At the HSE06 on r2SCAN geometries level, an O atom (bonded to 2 In and 2 Zn at 2.01 to 2.18 Å) in amorphous In-Ga-Zn oxide (In:Ga:Zn = 5:1:6) (defect-free, quenched sample 7) (remark: such values missed their lab check; a learned potential made the glass) shows a ¹⁷O C_Q of -2.70 MHz.

At the RPBE//rev-vdW-DF2 level, Rh(CH₂CHCH₂)₃(ads) → Rh(CH₂CHCH₂)₂(CH₂CHCH)(ads) + H(ads) on Rh(111) at an O precoverage of 10.2 nm⁻² (1.57 nm² surface supercell) (remark: an adsorbed state may be short-lived; the reactant is unbound in this method, so this means little) shows an activation energy from the adsorbed reactant of 0.96 eV.

According to HISS, an indium substitutional on hafnium (In_{Hf}) in polar orthorhombic hafnia [#29] (M_tot = 2 μ_B at q = +1, M_tot = 1 μ_B at q = 0) (remark: the same atoms are lower as another defect) has a mass-weighted displacement ΔQ between charge states +1 and 0 of 3.47 amu^½ Å and a maximum displacement of any atom between the q = +1 and q = 0 geometries of 0.17 angstrom.

According to harmonic transition-state theory on RPBE//rev-vdW-DF2, the reaction C5H6* → C5H5* + H* on the Cu(111) surface has a log₁₀(k_−1/s⁻¹), reverse step, per site with θ = 1 for each reacting adsorbate, T = 300 °C of 4.4 and a base-10 logarithm of the reactive sticking coefficient at 300 °C of -14.9.